At the DD-PBE0 on HSE06 geometries level, a defect pair of Ti on the Al site and O on the N site in wurtzite aluminium nitride (charge 0, spin 1, about Cs symmetry, nucleus: Al with 4 N at 1.84 to 1.90 Å, 3.16 Å from the atom with the most spin, mean of 2 alike) (remark: the isotropic part lacks core polarization) shows an isotropic hyperfine parameter a for ²⁷Al of 12.2 MHz and a ²⁷Al anisotropic hyperfine constant b (A∥ = a + 2b) of 0.91 MHz.
According to HSE06 hybrid DFT, a defect pair of Ga on the Al site and Ga on the Al site in alpha-aluminium oxide (charge +1, spin 1/2, about C1 symmetry, nucleus: Al with 6 O at 1.84 to 1.96 Å, 1.91 Å from the atom with the most spin) (remark: the isotropic part lacks core polarization) has an isotropic hyperfine parameter a for ²⁷Al of -15.1 MHz and a ²⁷Al anisotropic hyperfine constant b (A∥ = a + 2b) of 0.93 MHz.